Task: estimate the DFT (r2SCAN) result for the (10$\bar{1}$2) facet of hexagonal Sc$_{2}$Os$_{3}$Al intermetallic (space group P6$_{3}$/mmc).
Answer: surface energy γ 2.2 J m-2

Task: estimate the r2SCAN+rVV10 result for the (001) facet of orthorhombic Be$_{2}$ClF$_{7}$ (space group Ama2).
Answer: surface energy γ 0.5 J m-2

Task: estimate the DFT (r2SCAN) result for the (112) facet of tetragonal Hf$_{4}$Zr$_{2}$Mo$_{2}$ON (space group I4/mmm).
Answer: surface energy γ 2.4 J m-2

Q: What does DFT (r2SCAN) give for the (112) facet of tetragonal LiMg$_{4}$Cd$_{2}$Ga intermetallic (space group I4/mcm)?
A: The surface energy γ is 0.7 J m-2.

Q: What does DFT (r2SCAN) give for the (110) facet of monoclinic Tm$_{5}$Pb$_{3}$Ge (thulium lead germanide) (space group C2/m)?
A: The surface energy γ is 1.1 J m-2.

Task: estimate the r2SCAN+rVV10 result for the (100) facet of cubic Tl$_{3}$AsSe$_{3}$ (space group P2$_{1}$3).
Answer: surface energy γ 0.3 J m-2

Q: What does r2SCAN+rVV10 give for the (0001) surface of PtSeS (space group P3m1)?
A: The surface energy γ is 0.2 J m-2.

Q: What does r2SCAN+rVV10 give for the (110) facet of cubic Li$_{8}$Cu$_{3}$ZnGe$_{4}$ (lithium copper zinc germanide) (space group P$\bar{4}$3m)?
A: The surface energy γ is 1.1 J m-2.

Q: What does DFT (r2SCAN) give for the (311) facet of orthorhombic La$_{3}$CuAs$_{2}$Te$_{2}$ (space group Fdd2)?
A: The surface energy γ is 0.8 J m-2.

Task: estimate the r2SCAN+rVV10 result for the (111) surface of Sc4HO2 (space group P-42m).
Answer: surface energy γ 0.9 J m-2

Task: estimate the r2SCAN+U result for the (100) surface of FeNbO4 (space group Pmmn).
Answer: surface energy γ 0.7 J m-2

Q: What does DFT (r2SCAN) give for the (101) surface of TlAgZn2As2Se4S2 (space group I222)?
A: The surface energy γ is 0.3 J m-2.

Q: What does DFT (r2SCAN) give for the (211) facet of cubic Sn$_{3}$As$_{4}$ (tin arsenide) (space group P$\bar{4}$3m) (remark: may be polar)?
A: The surface energy γ is 0.6 J m-2.

Task: estimate the r2SCAN+rVV10 result for the (100) facet of monoclinic Sr$_{3}$Ge$_{2}$N$_{2}$ (space group P2$_{1}$/m).
Answer: surface energy γ 1.0 J m-2

Q: What does DFT (r2SCAN) give for the (110) facet of triclinic ordered LiSr$_{0.5}$Ca$_{0.5}$CuSiS$_{4}$ (space group P1)?
A: The surface energy γ is 0.4 J m-2.

Q: What does DFT (r2SCAN) give for the (001) surface of MnAlSi (space group P4/nmm)?
A: The surface energy γ is 1.7 J m-2.

Task: estimate the DFT (r2SCAN) result for the (11$\bar{2}$6) facet of rhombohedral CaSi(BO$_{3}$)$_{2}$ (space group R$\bar{3}$).
Answer: surface energy γ 0.9 J m-2

Q: What does r2SCAN+rVV10 give for the (11$\bar{1}$) facet of monoclinic Rb$_{2}$SnTe$_{4}$ (rubidium tin telluride) (space group C2/m)?
A: The surface energy γ is 0.1 J m-2.

Q: What does DFT (PBEsol) give for the (11$\bar{2}$0) facet of hexagonal WC (space group P$\bar{6}$m2)?
A: The surface energy γ is 4.2 J m-2.
When WC (P-6m2) is measured, the mean surface energy is 2.8 J/m².

Task: estimate the DFT (r2SCAN) result for the (221) surface of Ta2IrB2 (space group P4/mbm).
Answer: surface energy γ 3.0 J m-2

Q: What does DFT (r2SCAN) give for the (0001) facet of rhombohedral La$_{2}$NiOs$_{3}$ intermetallic (space group R$\bar{3}$m) (no spin)?
A: The surface energy γ is 1.2 J m-2.

Task: estimate the DFT (r2SCAN) result for the (101) facet of tetragonal LiNiRhSb (lithium nickel rhodium antimonide) (space group P4/nmm) (no spin).
Answer: surface energy γ 1.2 J m-2

Q: What does DFT (r2SCAN) give for the (101) facet of tetragonal CsRbLuGaO$_{4}$ (space group I$\bar{4}$)?
A: The surface energy γ is 0.8 J m-2.

Q: What does DFT (r2SCAN) give for the (101) facet of orthorhombic NaMgH$_{3}$ (sodium magnesium hydride) (space group Pnma)?
A: The surface energy γ is 0.5 J m-2.

Q: What does DFT (r2SCAN) give for the (001) facet of monoclinic K$_{2}$Be$_{2}$Si$_{3}$O$_{9}$ (space group P2$_{1}$/c)?
A: The surface energy γ is 0.5 J m-2.

Q: What does r2SCAN+rVV10 give for the (102) facet of orthorhombic NO$_{2}$F (space group Aea2)?
A: The surface energy γ is 0.1 J m-2.

Q: What does DFT (r2SCAN) give for the (100) facet of tetragonal Li$_{2}$GeV$_{2}$O$_{8}$ (space group P$\bar{4}$)?
A: The surface energy γ is 0.5 J m-2.

Q: What does DFT (r2SCAN) give for the (011) facet of monoclinic YOF (space group P2/c) (remark: may be polar)?
A: The surface energy γ is 1.2 J m-2.

Q: What does DFT (r2SCAN) give for the (31-1) surface of U2V2C3 (space group C2/m)?
A: The surface energy γ is 1.8 J m-2.

Task: estimate the r2SCAN+rVV10 result for the (221) facet of cubic Ti$_{6}$PbTe (titanium lead telluride) (space group Pm$\bar{3}$).
Answer: surface energy γ 1.7 J m-2

Task: estimate the DFT (r2SCAN) result for the (110) facet of orthorhombic ordered Fe$_{7}$Ga$_{0.5}$Al$_{0.5}$ (space group Cmmm).
Answer: surface energy γ 2.4 J m-2

Q: What does r2SCAN+rVV10 give for the (0001) facet of trigonal WSeS (space group P$\bar{3}$m1)?
A: The surface energy γ is 0.2 J m-2.